Calculated properties

Q: What does r2SCAN give for cubic AgBiMg (F-43m)?
A: The formation energy per atom is -0.1 eV atom⁻¹.

Q: What does PBEsol give for Li2ScInTe4 (Fdd2)?
A: The formation energy per atom is -0.8 eV atom⁻¹.

Task: estimate the r2SCAN result for Mg2YAs2 (P-3m1).
Answer: formation energy per atom -1.0 eV atom⁻¹

Q: What does PBEsol give for Ba2SrAu6 (P6/mmm)?
A: The formation energy per atom is -0.7 eV atom⁻¹.

Task: estimate the r2SCAN result for Ni3Cu7 (C2/m).
Answer: formation energy per atom 0.0 eV atom⁻¹

Q: What does HSE06 give for Nb8Au (I4/mmm) (remark: doubtful: it includes the strain energy of another functional's geometry)?
A: The formation energy per atom is -0.1 eV atom⁻¹.

Q: What does BEEF-vdW give for orthorhombic Ca2O5STi2 (Fmm2) (remark: doubtful: it includes the strain energy of another functional's geometry)?
A: The formation energy per atom is -2.9 eV atom⁻¹.

Q: What does r2SCAN give for LaAg2Sn2 (I4/mmm)?
A: The formation energy per atom is -0.5 eV atom⁻¹.

Task: estimate the PBEsol result for MgCd2HgTe4 (I-4).
Answer: formation energy per atom -0.4 eV atom⁻¹

Task: estimate the r2SCAN result for trigonal C2HfNTi2 (P3m1).
Answer: formation energy per atom -1.4 eV atom⁻¹

Task: estimate the r2SCAN+D3(BJ) result for a sheet of Bi2PoSe2 (R3m) (1 layer).
Answer: formation energy per atom -0.3 eV atom⁻¹

Task: estimate the PET-OMAD-S (machine-learned potential) result for tetragonal Al3In2LiS4Se4 (P-4).
Answer: formation energy per atom -0.8 eV atom⁻¹